Compound	System	Method	Remark	Eigenvalue of A(²⁹Si) closest to zero [MHz]	Intermediate-magnitude principal value of the ²⁹Si hyperfine tensor [MHz]	Silicon-29 hyperfine interaction along the principal axis of strongest coupling [MHz]
3C-silicon carbide	Ag-on-Si substitution (AgSi), 3C polytype, charge 0, spin 3/2, about Td symmetry, nucleus: Si with 4 C at 1.89 Å, 4.36 Å from the atom with the most spin, mean of 6 alike	HSE06	the isotropic part lacks core polarization	0.27	0.56	0.66